Simulation summary

Ag₂NOF₇ [P1, No. 1], (10-2)-oriented surface | r2SCAN+rVV10 | surface energy σ 0.17 J m⁻²
ordered Hg₀.₄Zn₀.₆S [C2, No. 5] | a fit to the RPA's screening (on r2SCAN's bands) | reciprocal screening length 1.25 Å⁻¹
MgZnBr4 [P21/c] | r²SCAN | r2SCAN-BTE phonon thermal conductivity at 300 K, maximised over all directions 0.80 W/(m K)
Rb₂TiIr₂WO₁₂ [Cm, No. 8] | HSE | calculated E_gap 1.43 eV
Na₄UO₅ [I4/m, No. 87] | r2SCAN+rVV10 | ΔEf -2.55 eV atom⁻¹ [experimental value: formation enthalpy = -2456.6 kJ/mol (298.15 K, weighted average, selected value, solution calorimetry)]
Ra₂AuP [Fm-3m, No. 225], temperature: 600, bands: hse06, carriers: electrons, doping: 19 | strained cells' levels (r2SCAN, without spin-orbit coupling) | CBM deformation potential E_def 3.4 eV
RbK₃Ta₄O₁₂ [P4/mmm, No. 123] | r²SCAN | crystal density 7.24 g/cc
LiTiO2 [I41/amd] | GGA-PBEsol | mean linear thermal expansion coefficient at 300 K (full QHA, PBEsol) 13.8 ppm/°C | degree of cancellation of the positive part of the thermal expansion by negative-γ phonon modes at 300 K with the PBEsol functional 0.00 % | PBEsol minimum directional coefficient of linear thermal expansion α_min at 300 K 10.7 ppm/°C | largest eigenvalue of the PBEsol thermal expansion tensor αij at 300 K 17.4 ppm/°C
Cr3Re2C4 [R3m] | r²SCAN | crystal density 11.33 g/cc | formation energy ΔEcp relative to the most competing phases 114 meV atom⁻¹ | cohesive energy 6.14 eV atom⁻¹ | D(EF) 0.45 per eV per atom
NaW₃Te₃ [P6₃/m, No. 176] | r2SCAN+rVV10 | crystal density 9.23 g/cc | formation energy ΔEcp relative to the most competing phases 14 meV atom⁻¹ | D(EF) 0.15 per eV per atom
HgZn₂S₃ [Fdd2, No. 43] | HSE | calculated Eg^dir 2.11 eV
CuAl₄Sb₃Te₂ [I-4m2, No. 119], temperature: 300 | Boltzmann equation in r2SCAN | directionally averaged lattice contribution to the thermal conductivity at 300 K (DFT, r2SCAN) 15.4 W/(m K) | minimum principal component of κph(300 K) from the BTE at the r²SCAN level 9.61 W/(m K) | ratio of κL in the most conductive direction to that in the least conductive at 300 K (Boltzmann transport, r²SCAN) 1.90 | average phonon linewidth-to-frequency ratio at 300 K from the Boltzmann transport equation with r2SCAN 0.77 % | relative coherence contribution to the lattice thermal conductivity at 300 K (BTE, r2SCAN) 0.59 %
LiMg4Cd2Ga [I4/mcm], (301) surface | r²SCAN | WF 3.77 eV
Os2TiAl [P63/mmc] | Meep, on r2SCAN | wire-grid polarization extinction ratio (PER) at 365 nm 30.4 dB | WGP transmittance T at λ = 365 nm 66 %
Ga₄OSe₄ [Cm, No. 8] | r²SCAN | ΔEf -0.90 eV atom⁻¹
LiYS₂ [R-3m, No. 166], (0001)-oriented surface | r²SCAN | surface energy σ 0.37 J m⁻²